SnBiO2Cl (I4mm); DD-r²SCANH; computed E_g^dir: 2.818 eV